First-principles data

compound	space group	method	shear modulus [GPa]	Young's modulus [GPa]
TiVO3	R-3	r2SCAN+U	89	231
Y3NTe3	Pnma	r2SCAN+rVV10	24	62
Zr3Ge2N2	R-3m	r²SCAN	92	231
Y3InS	Pnma	r2SCAN+rVV10	41	102
Ba2Gd5Sb3Te4	R-3m	r²SCAN	30	76
RhTaO4	I4_1md	r²SCAN	94	250
BeAl2C2	I-42d	r²SCAN	158	365
delafossite CuAlO2	R-3m	r²SCAN	89	230
Ti4C3	Pm-3m	r²SCAN	153	377
Ge3Te2Se	P-3m1	r2SCAN+rVV10	49	115
Ba12Ru3O17	Immm	r²SCAN	45	116
Ca8Cr7NbO32	I222	r2SCAN+U	28	76
LaPd4B	P6/mmm	r²SCAN	55	145
Sr2Zr3N5	P6_3/mmc	r²SCAN	104	260
ilmenite-type CuVO3	R-3	r²SCAN	38	106
stannite Cu2HgSiTe4	I-42m	r²SCAN	24	63